bilayer-stepped 4H-SiC(0001), otherwise H-saturated, reaction SiH3* → SiH2* + H* (decomposition of an adsorbed fragment; the group's H moves to a surface C atom that is two bonds from its site) at two neighbouring atoms of a step's edge (C-SiH3 and bare C), A = 2.62 nm² per surface cell by RPBE//r2SCAN+rVV10 (remark: r2SCAN+rVV10 missed its lab check on barriers) -> barrier height 0.64 eV, Ea,rev 1.37 eV
GaAs, O–O defect pair (O_As–O_As), charge +2, atom: As with 4 Ga at 2.44 to 2.56 Å, 3.8 Å from the defect by PBEsol ΔSCF on r2SCAN geometries (remark: such values missed their lab check; one k-point can split like atoms by about 0.3 eV) -> As 3d core-level shift relative to the perfect crystal 0.43 eV
Y₂MgGe₂ in P4/mbm, No. 127, crystal structure from r2SCAN by HSE06 -> ballistic-limit conductance per cross-sectional area, current crossing the (001) plane 0.259 ×10¹⁵ S/m², ballistic-limit conductance per cross-sectional area, current crossing the (100) plane 0.171 ×10¹⁵ S/m², ballistic-limit conductance per cross-sectional area, current crossing the (110) plane 0.163 ×10¹⁵ S/m², ballistic-limit conductance per cross-sectional area, current crossing the (101) plane 0.250 ×10¹⁵ S/m², ballistic-limit conductance per cross-sectional area, current crossing the (111) plane 0.239 ×10¹⁵ S/m²
reaction MeCpH* → (MeCp)* + H* on Ir(211), MeCpH: 1-methylcyclopentadiene by optB88-vdW//rev-vdW-DF2 (remark: the same calculation in rev-vdW-DF2 missed its lab check) -> activation barrier relative to the adsorbed reactant 0.81 eV, apparent activation energy relative to the gas-phase reactant -2.48 eV